Computed values

Within DFT-PBEsol, CrMoRu in No. 74 is found to have an incompressibility of 274 GPa.
In the lab, Ge (Fd-3m) shows a bulk modulus of 75.2 GPa (single crystal, 298 K, from single-crystal stiffnesses). Within DFT-r2SCAN, hexagonal-diamond Ge in P63/mmc is found to have an incompressibility of 71 GPa.